orthorhombic ZnPt₆Nb (Amm2) was studied in PET-OMat-S (machine-learned potential), where its K0 equals 213 GPa. L12 Pd3Sn (Pm-3m) (-3% biaxial strain in the (001) plane, other dimensions held) was studied in TM, where its E_strain equals 40.36 meV atom⁻¹ and its average in-plane stress (tensile positive) equals -14.21 GPa.